Simulation summary

| Crystal | Functional | Remark | Ideal work of separation [J/m²] | Adhesion energy Wad (capped at twice the metal's surface energy) [J/m²] | Contact angle θ [deg] |
|---|---|---|---|---|---|
| Zr (0001) on AlF3 (11−20) | r2SCAN+rVV10 | the interface didn't stay intact; this method failed its lab check | 1.14 | 1.14 | 115 |